cubic MoSeBr (F-43m), hydrogen in an interstitial position
functional: the study of a defect (r²SCAN+rVV10, against HSE06's band edges)
defect formation energy for a midgap Fermi level, minimized over the allowed atomic chemical potentials: 2.06 eV

tetragonal CsPrBr4 (P4/nbm), (100) facet, against: GaAs
functional: HSE06, as a correction to r²SCAN+rVV10
remark: about 1.3 eV less on a face of like energy; 4f levels left out
E_vac − E_VBM (HSE06): 7.93 eV
electron affinity (EA) from the HSE06 hybrid functional: 4.18 eV